Computed values

| Formula | System | Theory | Remark | Result |
|---|---|---|---|---|
| bare W(110) slab | tris(methylcyclopentadienyl)yttrium adsorbed, 1.13 nm² of surface per supercell | rev-vdW-DF2//r²SCAN+rVV10 | this method missed its lab check on desorption; crowded by its periodic images; the adsorbed molecule has a nearly broken bond | molecular E_ads, negative for exothermic adsorption -3.36 eV |
| bare Mo(110) slab | reaction MoO2Cl2 → MoO2Cl* + Cl* at a full inhibitor layer of octylphosphonic acid (bound by OctPO3H2 → PC8H18O3* + ½ H2; 5.9 per nm²), 1.54 nm² slab cell, gas phase at 10 Pa | transition-state theory on r²SCAN+rVV10 | not checked against measurements; from a constrained structure, not a true saddle; its electronic state is in doubt; the final products' energy is unknown; the inhibitors move aside, over an unknown barrier; the top may be a constrained point on the way into the layer; with estimated vibrations | base-10 logarithm of the per-site net rate in s⁻¹ at 250 °C, assuming no competing reactions -57.4; base-10 logarithm of the per-site net rate in s⁻¹ at 400 °C, assuming no competing reactions -44.8; base-10 logarithm of the per-site net rate in s⁻¹ at 550 °C, assuming no competing reactions -36.7 |
| a-InGaZnO4 (6.9 OH/nm²) | tetrakis(tert-butoxo)hafnium adsorbed, 2.33 nm² of surface per supercell | optB88-vdW//r²SCAN+rVV10 | not checked against measurements; includes a rearrangement of the surface; one patch of a glass that a learned potential made; the adsorbed molecule has a nearly broken bond; the slab has a lower form | molecular E_ads, negative for exothermic adsorption -2.88 eV |
| a-Al2O3 (7.2 OH/nm²) | reaction C8H11O2Si* + H2 → C8H12O2Si + H* at a full inhibitor layer of trimethoxy(phenyl)silane (bound by SiPh(OMe)3 + H* → SiC8H11O2* + CH4O; 1.8 per nm²), 1.11 nm² of surface per supercell | r²SCAN+rVV10 | this method missed its lab check on layers' densities and losses; a higher saddle may lie on the way; one patch of a glass that a learned potential made; the slab has a lower form | activation energy E_a referenced to the adsorbed state 2.04 eV; saddle-point energy relative to the isolated reactants 1.95 eV |
| a-Si3N4 with 4.3 NH2/nm² and 4.3 NH/nm² | tetrakis(dimethylamido)hafnium adsorbed on a full inhibitor layer of pinacolborane (bound by HBpin + H* → BC6H12O2* + H2; 1.7 per nm²), less one molecule per cell,, 1.16 nm² of surface per supercell | rev-vdW-DF2//r²SCAN+rVV10 | not checked against measurements; crowded by its periodic images; one patch of a glass that a learned potential made; the slab has a lower form | molecular E_ads, negative for exothermic adsorption -0.98 eV |
| clean C54-TiSi2(001) | reaction C4H12NSi* + H2O → C4H13NSi + OH* at a full inhibitor layer of bis(dimethylamino)dimethylsilane (bound by SiMe2(NMe2)2 → SiC4H12N* + C2H6N*; 1.3 per nm²), 1.57 nm² of surface per supercell | r²SCAN+rVV10 | this method missed its lab check on layers' densities and losses; the slab has a lower form | activation energy E_a referenced to the adsorbed state 0.65 eV; saddle-point energy relative to the isolated reactants -0.14 eV; ΔE_r for forming the adsorbed products from the non-interacting reactants -1.24 eV; reaction energy from the separated reactants to the separated products 0.00 eV; by-product desorption energy 1.23 eV |
| a-SiO2 (4.1 OH/nm²) | reaction O-H* + GaMe3 → O-GaMe2* + CH4 (GaMe3 = trimethylgallium) at a full inhibitor layer of (dimethylamino)trimethylsilane (bound by SiMe3(NMe2) + H* → SiC3H9* + C2H7N; 2.8 per nm²), less one molecule per cell,, 1.45 nm² of surface per supercell | r²SCAN+rVV10 | not checked against measurements; one patch of a glass that a learned potential made; the slab has a lower form | saddle-point energy relative to the isolated reactants 0.20 eV; activation energy E_a referenced to the adsorbed state 0.85 eV; shift of the transition-state energy by the inhibitor, inhibited less uninhibited surface, each at its best site 0.63 eV; ΔE_r for forming the adsorbed products from the non-interacting reactants -1.73 eV; reaction energy from the separated reactants to the separated products -1.54 eV |
| a-HfO2 (6.7 OH/nm²) | reaction O-H* + HfCl4 → O-HfCl3* + HCl at a full inhibitor layer of phenylphosphonic acid (bound by PhPO3H2 + OH* → PC6H5O3* + H* + H2O; 3.3 per nm²), 1.19 nm² of surface per supercell | ωB97M-V//r²SCAN+rVV10 | not checked against measurements; an unconfirmed saddle; one patch of a glass that a learned potential made | saddle-point energy relative to the isolated reactants -0.19 eV; activation energy E_a referenced to the adsorbed state 1.21 eV; shift of the transition-state energy by the inhibitor, inhibited less uninhibited surface, each at its best site 1.42 eV |